Task: estimate the r2SCAN+rVV10 result for the etch step (*O)SiF3 + HBr(g) → *OH + SiBrF3(g) (HBr breaking the last Si-O back bond; once the site has reacted with 1 HF) on hydroxylated α-quartz SiO₂(0001) (9.7 geminal silanols/nm²) (periodic slab with a lateral area of 1.44 nm²) (remark: so low a frequency is only rough).
Answer: ν_imag(TS) (lower bound) 146 cm^-1